Computed values

Mn2MoN [#160] by HSE06 hybrid DFT → net moment 1.27 μB/atom
PuPt2Si2 [P4/nmm], +1.5% biaxial strain in the (001) plane by PBEsol+SOC (remark: not the ground state) → net moment 0.96 μB/atom
Mn3Se4 [#176], AFM stacking of FM (0001) layers by MS0 → net moment 0.00 μB/atom
tetragonal Sr3Ru2O7, (001) in-plane biaxial strain of -0.8% by r2SCAN meta-GGA → net moment 0.34 μB/atom